Simulation summary

1. triclinic C16H11BrO2 (P-1): r²SCAN+rVV10 hole mass (at 5° from [1−10]) 2.3 m_e, hole mass (along [110]) 4.7 m_e
2. MgNi4Ag (F-43m): r²SCAN net moment 0.3 μB/atom
3. LaRhPtGe2 (P4/nmm): r²SCAN states at the Fermi level per eV per atom of its element (La 5d) 0.54, states at the Fermi level per eV per atom of its element (La 4f) 0.060, states at the Fermi level per eV per atom of its element (Rh 4d) 0.45, states at the Fermi level per eV per atom of its element (Pt 5d) 0.18, states at the Fermi level per eV per atom of its element (Ge 4s) 0.042, states at the Fermi level per eV per atom of its element (Ge 4p) 0.27
4. Hf5In3B (P63/mcm): r²SCAN interband ε2 (0.5 eV) 54, interband ε2 (0.75 eV) 40, interband ε2 (1 eV) 28, interband ε2 (1.25 eV) 28, interband ε2 (1.5 eV) 25, interband ε2 (2 eV) 18
5. rhombohedral K3Rb4CsF8 (R-3m): r²SCAN shifted to the HSE06 gap onset of direct absorption at 1 per μm 7.81 eV, computed onset above band gap 0.39 eV, onset of direct absorption at 10 per μm 8.73 eV, direct absorption at 589 nm 0.00 per μm, efficiency of an ideal solar cell 0.5 μm thick by direct absorption 0.0 %
6. orthorhombic SiO2 (Pna2_1): r²SCAN shifted to the HSE06 gap refractive index at 589 nm (along a) 1.46, refractive index at 589 nm (along b) 1.47, refractive index at 589 nm (along c) 1.47; vs experiment: SiO2 (cristobalite): refractive index = 1.484 (at 589 nm, in the basal plane); SiO2 (quartz, P3121): refractive index = 1.553 (at 589 nm, along c, rose quartz)
7. LiPaS3 (C2/m): r²SCAN+rVV10 computed least direct gap 2.05 eV, computed band gap with spin-orbit coupling 1.89 eV
8. hexagonal Ga3IrBa2 (P6_3/mmc): r²SCAN volume 24 Å³/atom
9. monoclinic Tl4Hg3S2 (C2/m): r²SCAN+rVV10 interband ε2 (3 eV) 20, interband ε2 (5 eV) 5.3
10. orthorhombic SnNi5La12 (Immm): r²SCAN nearest neighbours (Ni–Ni) 2.66 Å, nearest neighbours (La–Ni) 2.77 Å, nearest neighbours (La–Sn) 3.56 Å
11. FeTaTe5 (Cmcm): r²SCAN+rVV10 volume 27 Å³/atom
12. monoclinic AgSbO3 (C2/m): r²SCAN+SOC valence spin splitting 0.00 meV, valence spin splitting coefficient α 0.00 eV Å, conduction spin splitting 0.00 meV, conduction spin splitting coefficient α 0.00 eV Å
13. Sr3RuO6 (P1): r²SCAN magnetisation 0.056 T, spin polarisation at Fermi level 72 %
14. trigonal ThInTlCl6 (P-31c): r²SCAN+rVV10 quadrupole coupling size (Cl) 6.48 MHz, highest NQR line (Cl) 3.38 MHz
15. YNbRu2 (P4/mmm): r²SCAN interband ε2 (3 eV) 20, interband ε2 (5 eV) 12
16. monoclinic Ho2CeK2S6 (C2/m): r²SCAN+rVV10 field gradient Vzz (K) -1.64 ×10²¹ V/m², field gradient's asymmetry (K) 0.02, quadrupole coupling size (K) 2.38 MHz, highest NQR line (K) 1.19 MHz, field gradient Vzz (Ce) 7.17 ×10²¹ V/m², field gradient's asymmetry (Ce) 0.10
17. Ca3BiN (P63/mmc): r²SCAN+SOC valence spin splitting 0.00 meV, valence spin splitting coefficient α 0.00 eV Å, conduction spin splitting 0.00 meV, conduction spin splitting coefficient α 0.00 eV Å
18. monoclinic Ga3Mo2Hf4C3 (C2/c): r²SCAN mean Bader charge (Hf) 1.69 e, mean Bader charge (Mo) 0.75 e, mean Bader charge (Ga) -0.82 e, mean Bader charge (C) -1.93 e
19. tetragonal Al4GaV4 (I4/mmm): r²SCAN mean interband ε2 from 800 to 2500 nm 25
20. tetragonal Mg4LaSi2 (P4_2/mnm): r²SCAN mean Bader basin volume (La) 25.1 Å³, mean Bader basin volume (Mg) 8.1 Å³, mean Bader basin volume (Si) 43.2 Å³
21. BaNi5Ge2 (Immm): r²SCAN volume 15 Å³/atom
22. monoclinic ULi3Te4 (P2/c): r²SCAN+rVV10 mean Bader charge (Li) 0.90 e, mean Bader charge (U) 1.75 e, mean Bader charge (Te) -1.11 e
23. CaZn3V4O12 (P-1): r²SCAN+U bulk modulus 218 GPa
24. rhombohedral Pd6La2Si (R-3m): r²SCAN states at the Fermi level per eV per atom of its element (La 5d) 0.55, states at the Fermi level per eV per atom of its element (La 4f) 0.052, states at the Fermi level per eV per atom of its element (Pd 4d) 0.15, states at the Fermi level per eV per atom of its element (Si 3p) 0.46
25. orthorhombic Ga8Zn3Ag2 (Cmmm): r²SCAN unscreened plasma energy of free electrons 6.86 eV, least unscreened plasma energy over polarisations 6.26 eV, lowest plasmon 12.70 eV, plasmonic quality −ε1/ε2 at 633 nm 1.3, sunlight absorbed by an opaque piece 18 %, daylight through a 10 nm film 14 %
26. trigonal IrLaI (P-3m1): r²SCAN+rVV10 resistivity times mean free path along worst axis 335 ×10⁻¹⁶ Ω m²
27. orthorhombic GaCoSe3 (Pnma): r²SCAN band centre from the valence band top (filled shells, Se 4p) -2.87 eV
28. Fe3Al5O12 (C2/m): r²SCAN+U elastic constant (C11) 339 GPa, elastic constant (C12) 136 GPa, elastic constant (C13) 116 GPa, elastic constant (C22) 363 GPa, elastic constant (C23) 112 GPa, elastic constant (C33) 335 GPa
29. monoclinic Dy2OS2 (P2_1/c): r²SCAN elastic constant (C46) -1.0 GPa
30. monoclinic Al3Mn4Nb2C3 (C2/c): r²SCAN largest spin moment within a sphere 2.19 μB, best other order less best altermagnet -19 meV per magnetic atom
31. monoclinic Ac2TlRb3O6 (C2/m): r²SCAN distance to the next valence band 0.00 eV
32. monoclinic Y4Sb2AsSe (P2/m): r²SCAN+rVV10 resistivity times mean free path along worst axis 29.1 ×10⁻¹⁶ Ω m²